{"compound": "monoclinic PtSSe₃Sn", "space_group": "#6", "system": "sheet, number of layers: 1", "method": "HSE06@PBE", "calculated smallest direct gap [eV]": 1.798}